{"compound": "Hf2CN4", "space_group": "P-3m1", "system": "(11-20) surface, 5.3 Å film", "method": "optB88-vdW", "specific surface energy [J m⁻²]": 1.65}
{"compound": "AlWTa₂", "space_group": "P4/mmm, tetragonal", "method": "PET-MAD-S 1.6 (machine-learned potential)", "formation energy from the elements [eV per atom]": -0.13}
{"compound": "GaAl₅Ni₄Pt₂", "space_group": "I4mm, tetragonal", "system": "close pair", "method": "GGA-PBEsol", "DOS within ~0.4 eV of EF [states/eV per atom]": 0.409, "pair interaction energy E_int (negative values indicate attraction) [eV]": 0.171}
{"compound": "MnBiO4", "system": "(110) film, about 8 Å thick (on the ordered crystal's own axes), with S for the outermost O", "method": "HSE03", "net magnetic moment μ [Bohr magnetons per atom]": 0.33}
{"compound": "ScOCl (scandium oxide chloride)", "space_group": "Pmmn, orthorhombic", "system": "nanosheet, 1 layer", "method": "r2SCAN+D3(BJ)", "electron affinity χ [eV]": 3.87}
{"compound": "Zn₇Ag₅La", "space_group": "C2, monoclinic", "system": "(100) face, 9.1 Å film", "method": "r²SCAN", "DOS within ~0.2 eV of EF [states/eV per atom]": 0.367}
{"compound": "ZnCaBa", "space_group": "C2/m, monoclinic", "method": "GGA-PBEsol", "DOS within ~0.2 eV of EF [states/eV per atom]": 1.225}
{"compound": "Al₂Ir₃Mo", "space_group": "P4/mmm, tetragonal", "system": "(110) face, 10.2 Å film", "method": "DFT-LDA", "WF [eV]": 5.11}
{"compound": "GaCuSr₂", "space_group": "R3m, rhombohedral", "system": "(11-20) face, 8.7 Å film", "method": "WC", "remark": "doubtful: it includes the strain energy of another functional's geometry", "specific surface energy [J m⁻²]": 0.80}
{"compound": "PdCoV₆", "space_group": "Pm-3, cubic", "system": "neutral vacancy on the Pd sublattice (v_Pd), 32-atom cell, from the pure elements", "method": "BLYP", "remark": "doubtful: it includes the strain energy of another functional's geometry", "formation energy [eV]": 2.42}
{"compound": "CuCoIrSi", "space_group": "F-43m, cubic", "system": "neutral antisite Cu on the Ir sublattice (Cu_Ir), 32-atom cell", "method": "GGA-PBEsol", "average nearest-neighbor outward relaxation at the defect site [Å]": -0.042, "maximum host-atom displacement [Å]": 0.118}
{"compound": "CaB2S4", "space_group": "Cc", "system": "neutral B-on-S antisite (site 2 of 4), 42-atom cell", "method": "DSH", "computed largest gap near EF [eV]": 2.357, "computed occupied-unoccupied gap [eV]": 2.357, "total spin moment per cell [μB]": 1}